First-principles data

monoclinic PtPdSi₂ (P2₁/m, monoclinic) was studied in r2SCAN meta-GGA, where its formation energy per atom equals -0.61 eV atom⁻¹.